Calculated properties

Q: What does LAK on r2SCAN geometries give for a Ga atom (bonded to 4 O and 1 H; to 5 O without the defect; 1.78 Å from the defect) at an O vacancy holding one H (charge +1; as H on metal; the missing O was bonded to 3 Ga; nearest metals Ga at 1.8 Å, Ga at 1.8 Å, Ga at 2.0 Å, Zn at 2.9 Å and Ga at 3.0 Å) in amorphous gallium zinc oxide with an atomic Ga:Zn ratio of 5:1 (remark: such values missed their lab check; a learned potential made the glass)?
A: The ⁷¹Ga QCC (C_Q) is 24.3 MHz.